| Crystal | Case | Method | Remark | Energy change on co-adsorbing the two unreacted molecules (negative means bound) [eV] | ΣE(isolated products) − ΣE(isolated reactants) [eV] | ΔE_rxn from isolated reactants to adsorbed products (before desorption) [eV] | Energy required to desorb both gaseous products [eV] |
|---|---|---|---|---|---|---|---|
| (110) surface of silicon with every outermost atom terminated by a single hydrogen atom | etch step (*Si)(*SiH)2SiH + HF(g) + NH3(g) → (*Si)(*SiH)2SiF + H2(g) + NH3(g) (HF replacing H, with NH3 as the proton's relay), 1.25 nm² cell | HSE06-D3(BJ)//r²SCAN+rVV10 with a ωB97M-V cluster correction | not checked against measurements | -0.81 | -0.93 | -1.18 | 0.25 |
| α-quartz SiO2(10-10) with 7.6 vicinal silanols per nm² | etch step (*O)3Si(OH) + HF(g) + HF(g) → (*O)3SiF + HF(g) + H2O(g) (HF replacing OH, with a second HF as the proton's relay), 1.31 nm² cell | HSE06-D3(BJ)//r²SCAN+rVV10 with a CCSD(T) cluster correction | not checked against measurements | -0.99 | 0.03 | -0.92 | 0.95 |